Within HSE, C$_9$H$_6$O$_2$ [P$\bar{1}$] is found to have a computed E$_g$ (direct) of 3.64 eV and a computed band-gap energy (incl. SOC) of 3.58 eV.
NaLi$_3$Pa$_2$S$_6$ [C2/m] was studied in HSE, where its computed E$_g$ (direct) equals 1.54 eV.
Ag2HgGeS4 [Pc] was studied in HSE, where its computed E$_g$ (direct) equals 1.54 eV, its computed band-gap energy (incl. SOC) equals 1.53 eV and its computed E$_g$^dir (with SOC) equals 1.53 eV.
Within HSE, TlMnH$_2$Cl$_8$ [C2/m] is found to have a computed E$_g$ (direct) of 2.20 eV and a computed band-gap energy (incl. SOC) of 2.19 eV.
Within GW (G₀W₀@HSE06), Ag2ZnSnTe3S [Cm] is found to have a computed E$_g$ (direct) of 0.74 eV, a Z$_{VBM}$ of 0.75 and a quasiparticle renormalization factor Z at the CBM of 0.77.
Ca$_6$SbAs$_3$ [Cmc2$_1$] was studied in HSE, where its computed E$_g$ (direct) equals 1.38 eV, its computed band-gap energy (incl. SOC) equals 1.25 eV and its computed E$_g$^dir (with SOC) equals 1.30 eV.
Na$_2$CaMgBi$_2$ [Pmc2$_1$] was studied in HSE, where its computed E$_g$ (direct) equals 0.57 eV, its computed band-gap energy (incl. SOC) equals 0.05 eV and its computed E$_g$^dir (with SOC) equals 0.05 eV.
Within HSE, beta-ZrI$_2$ is found to have a computed E$_g$ (direct) of 0.75 eV, a computed band-gap energy (incl. SOC) of 0.65 eV and a computed E$_g$^dir (with SOC) of 0.73 eV. When it is measured, the band gap is 0.1 eV (β (WTe2 type), approximate, electrical).